Calculated properties

ωB97X-D3(BJ) predicts that gaseous SiCl3(dmp) (name: trichloro(3-dimethylaminopropyl)silane) has a Hirshfeld charge q(Si) of 0.35 e, a least positive Hirshfeld charge at a single Cl center of -0.15 e, a most positive Cl net atomic charge by Hirshfeld partitioning of -0.10 e and a Hirshfeld charge on the 3-dimethylaminopropyl ligand of 0.01 e. ωB97X-D3(BJ) predicts that gaseous SiCpMe3 (name: (cyclopentadienyl)trimethylsilane) has a Hirshfeld charge q(Si) of 0.39 e, a Hirshfeld charge of the cyclopentadienyl ligand of -0.12 e and a Hirshfeld charge on each CH3 ligand of -0.09 e. ωB97X-D3(BJ) gives gaseous SiCl2(OEt)⁻ (singlet, anion of: dichloro(ethoxo)silicon) a Hirshfeld charge q(Si) of 0.01 e, a Hirshfeld partial charge on each chlorine atom of -0.34 e and a stockholder (Hirshfeld) charge on the EtO ligand of -0.33 e. ωB97X-D3(BJ) gives gaseous SiBr2I2⁻ (doublet, anion of: dibromodiiodosilane) a Hirshfeld charge q(Si) of 0.09 e, a Hirshfeld partial charge on each bromine atom of -0.22 e, a Hirshfeld partial charge on each iodine atom of -0.33 e, a Si Hirshfeld spin population of 0.34, a Hirshfeld ρs per Br atom of 0.05 and a Hirshfeld ρs per I atom of 0.28. ωB97X-D3(BJ) gives gaseous SiO (name: silicon monoxide) a Hirshfeld charge q(Si) of 0.43 e and a Hirshfeld charge q(O) of -0.43 e. ωB97X-D3(BJ) predicts that gaseous Si(GeH3)(OMe)3⁻ (doublet, anion of: (germyl)trimethoxysilane) (remark: the ion is at best metastable) has a Hirshfeld charge q(Si) of 0.26 e, a Hirshfeld charge on the germyl ligand of -0.45 e, a min. Hirshfeld charge, single OCH3 ligand of -0.30 e, a maximum Hirshfeld group charge q(OMe) of an individual methoxo ligand of -0.25 e, a Si Hirshfeld spin population of 0.39 and a Hirshfeld spin population on the germyl ligand of 0.42. ωB97X-D3(BJ) gives gaseous SiBr4⁺ (doublet, cation of: silicon tetrabromide) a Hirshfeld charge q(Si) of 0.32 e, a least positive Hirshfeld charge at a single Br center of 0.10 e, a most positive Br net atomic charge by Hirshfeld partitioning of 0.25 e, a Si Hirshfeld spin population of 0.01, a min. Hirshfeld spin on one Br atom of 0.00 and a maximum Hirshfeld Nα − Nβ on one Br atom of 0.50. ωB97X-D3(BJ) gives gaseous SiBr3⁺ (singlet, cation of: tribromosilyl radical) a Hirshfeld charge q(Si) of 0.48 e and a Hirshfeld partial charge on each bromine atom of 0.17 e. ωB97X-D3(BJ) predicts that gaseous SiI(OMe)2⁺ (singlet, cation of: iododimethoxosilicon) has a Hirshfeld charge q(Si) of 0.67 e, a Hirshfeld charge q(I) of 0.23 e and a Hirshfeld q(OMe) per ligand of 0.04 e. ωB97X-D3(BJ) gives gaseous SiH2Et2⁺ (doublet, cation of: diethylsilane) a Hirshfeld charge q(Si) of 0.51 e, a Hirshfeld charge of each terminal hydrogen attached directly to the central silicon of -0.03 e, a least positive Hirshfeld charge on one ethyl ligand of 0.11 e, a most positive Hirshfeld charge on one ethyl ligand of 0.44 e, a Si Hirshfeld spin population of 0.21 and a Hirshfeld spin density on each terminal H of the central Si atom of 0.02.